{"formula": "Ni5Ga2Si", "sg": "I4/mmm", "xc": "r²SCAN", "Si 3p orbital occupancy per atom": 3.0, "barycentre of the filled part of the Si 3p band referenced to the Fermi energy [eV]": -4.98}
{"formula": "Fr2KGa3F12", "sg": "R-3m", "xc": "r²SCAN", "computed energy band gap [eV]": 6.5}